DFT results

crystal & space group & system & experimental value & method & remark & result \\
\hline
PbSnS2 & P21/c & In substituting for Pb, 1 in 8 & undoped PbSnS2 (Pnma): optical gap = 1.05 eV & r²SCAN+rVV10 & - & calculated largest gap near E_F 0.802 eV; calculated energy gap between occupied and unoccupied states 0.000 eV \\
tetragonal Al2AuTi & P4/mmm & neutral Al-site vacancy, supercell of 32 atoms & - & r2SCAN meta-GGA & - & density of states within about 0.4 eV of the Fermi energy 0.501 states/eV per atom \\
CuAl2-type In2Ag & - & substitutional Ga impurity at the Ag site, 1 out of 8 & - & DFT-LDA & doubtful: it includes the strain energy of another functional's geometry & energy of substitution 0.20 eV \\
Ta4FePt & P4/mcc & (101) surface, 5.9 Å film & - & r2SCAN meta-GGA & - & mean nearest-neighbour distance 2.502 angstrom; distance between the top and bottom atomic planes of the slab 4.344 angstrom; minimum interatomic distance 2.315 angstrom \\
orthorhombic CuK2P & Cmcm & substitutional Ag impurity at the Cu site, 1 out of 8 & - & PET-OMat-S (machine-learned potential) & - & energy of substitution -0.02 eV \\
SnPtO4 & - & Ge substituting for Sn in a sheet, 25% Ge & - & DFT-LDA & - & CBM depth below vacuum 5.80 eV \\
trigonal KGeVCl6 & P312 & (11-20) face, t_film = 13.0 Å & - & r2SCAN meta-GGA & - & CBM depth below vacuum 5.24 eV \\
cubic NiRh3 & Pm-3m & (1 1 1) face, t_film = 4.3 Å & - & r2SCAN meta-GGA & doubtful & work function φ 5.13 eV \\
Zr5Si3N & P63/mcm & Hf substituting for Zr (8-fold site), 1 in 20 & - & DFT (PBEsol) & - & density of states within about 0.4 eV of the Fermi energy 0.437 states/eV per atom \\
rhombohedral VZrHfS6 & R3 & nanosheet, 2 layers thick & - & rMS-RPBEl & - & work function φ 6.02 eV \\
tetragonal Al5PtCo4 & P4/mmm & - & - & DFT (PBEsol) & - & E_f -0.68 eV/atom \\
Y2PdAg & Fm-3m & Zn substituting for Ag, 1 in 8 & - & HSE06 hybrid DFT & - & energy of substitution -0.09 eV \\
hexagonal Al2CuPtTi2 & P-6m2 & - & - & r²SCAN+rVV10 & - & density of states within about 0.4 eV of the Fermi energy 0.767 states/eV per atom \\
hexagonal Ru3Cr & P6_3/mmc & (0001) face, t_film = 4.2 Å & - & LDA+SOC & - & work function φ 5.23 eV \\
trigonal CoFe2Sr3O9 & P-3m1 & - & - & HSE06 hybrid DFT & doubtful: the cells may be in different spin or electronic states, so their differences needn't come from the stated change & density of states within about 0.4 eV of the Fermi energy 0.079 states/eV per atom; spin polarisation of the electronic states near the Fermi level 77.58 %; maximum site-projected spin moment 3.512 μB \\
skutterudite Fe4BaSb12 & - & neutral Sb-site vacancy, supercell of 34 atoms & - & r2SCAN meta-GGA & doubtful & greatest distance moved by any host atom 0.179 angstrom \\